Simulation summary

MN12-SX run on LiSeAsS (Cm), biaxially strained by +0.5% in the (100) plane finished: calculated band gap = 1.05 eV